Computed values

compound, symmetry, system, functional, remark, result, measured
(211)-oriented NbTi₂Ge₂ surface, "P4/mbm, No. 127", -, r²SCAN, -, surface energy σ 1.9 J/m², -
Ru (elemental ruthenium), "Fm-3m, No. 225", (211) surface, r²SCAN, -, surface energy σ 3.0 J/m², -
Hf5N4, I4/m, no spin, r²SCAN, -, crystallographic density Dx 13.62 g/cm³; atomisation energy per atom 7.37 eV per atom; DOS at EF 0.432 per eV per atom, -
ZnBa₂TeO₆, "Fm-3m, No. 225", -, r²SCAN, -, static dielectric constant κ 18, -
Sc3InS6, Fdd2, -, r²SCAN+rVV10, -, cell volume per atom 21 Å^3/atom, -
Zr2Ni2Ag, P4/mbm, "(201) surface, no spin", r²SCAN, -, surface energy σ 1.8 J/m², -
Cu₂PbTeSe₂, "Imm2, No. 44", -, r²SCAN, -, magnetization M 0.0 Bohr magnetons per atom, -
(111)-oriented Pt₇Sc₃Si₄ surface, "C2/m, No. 12", -, r²SCAN, -, work function φ 4.4 eV, -
GeCN3H6I3, P21/c, -, r²SCAN+rVV10, -, shear modulus G 4 GPa; modulus of elasticity 11 GPa, -
Sr6MnO8, Fm-3m, -, r²SCAN, -, crystallographic density Dx 4.72 g/cm³; E_hull (compound itself excluded from the hull) 104 meV atom⁻¹; atomisation energy per atom 5.23 eV per atom, -
trigonal Ti₅Na₄O₁₂, -, -, "the study of doping limits (r²SCAN, against HSE06's band edges)", -, depth of the n-type pinning level below the bottom of the conduction band 0.07 eV; EF − EV at the p-type doping limit 1.75 eV, -
Ti₃GeN₂, "P6₃/mmc, No. 194", dilute-limit Al incorporation, r²SCAN, -, heat of solution of aluminum on the nitrogen sublattice 5.47 eV; heat of solution of aluminum on the nitrogen sublattice at the solubility limit 6.24 eV; ΔV per Al-for-N substitution 15.7 Å³, -
RhSc₁₅C₈, "P3m1, No. 156", -, r²SCAN, -, formation energy -0.5 eV per atom, -
Nd3Dy, P63/mmc, (0001) surface, "the study of a molecule's splitting in DFT (r²SCAN, on a path from the gas that only a learned potential relaxed)", on (0001), r²SCAN barrier height Eb for dissociative chemisorption of gaseous H₂ 0 eV, -
RhLa₃Sb, "Pnma, No. 62", -, r²SCAN+rVV10, -, cell volume per atom 30 Å^3/atom, -
Cu₂PdTi₂, "Immm, No. 71", -, r²SCAN, -, formation energy -0.3 eV per atom, -
RuRh₇Mn₆La₂O₂₄, "R-3, No. 148", -, HSE06, -, cell volume per atom 10 Å^3/atom, -
In₁₅PdSe₁₆S₈, "P1, No. 1", -, r²SCAN+rVV10, the magnetic order is undecided, max. atomic moment 0.33 Bohr magnetons; magnetisation μ0M 0.01 T; FM stabilisation energy against the most favourable competing order 0.0 meV per magnetic atom, -
(100)-oriented monoclinic gadolinium orthosilicate surface, -, -, r²SCAN, -, VBM depth below vacuum 5.6 eV, -
TaGaSrBaO₆, "F-43m, No. 216", -, r²SCAN, -, cell volume per atom 13 Å^3/atom, -
BeCu₂GeS₄, "I-4, No. 82", -, r²SCAN, -, crystallographic density Dx 4.08 g/cm³; E_hull (compound itself excluded from the hull) -1 meV atom⁻¹; atomisation energy per atom 4.03 eV per atom, -
β-gallium sesquioxide, "C2/m, No. 12", -, HSE06, -, "electron Fermi-surface complexity factor calculated with the HSE06 hybrid functional 1; HSE06 electron effective mass along the lightest direction 0.27 m_e; maximum eigenvalue of the electron effective mass tensor at the HSE06 level 0.28 m_e; assured HSE06 conduction-band complexity factor 1; assured DOS mass md* for electrons from HSE06 0.27 m_e; minimum vertical separation between the two lowest conduction bands near the CBM (HSE06, up to 5 eV) 3.40 eV", -
Cu₃Pt₄Mn, "R-3m, No. 166", -, r²SCAN, -, max. atomic moment 4.07 Bohr magnetons; magnetisation μ0M 0.00 T; absolute value of the spin polarization at EF 0.00 %; FM stabilisation energy against the most favourable competing order -44 meV per magnetic atom, -
BeAl2O4, Pnma, -, r²SCAN+U, -, crystallographic density Dx 3.71 g/cm³; E_hull (compound itself excluded from the hull) -16 meV atom⁻¹, "density = 3.73 g/cm³ (chrysoberyl, from specific gravity)"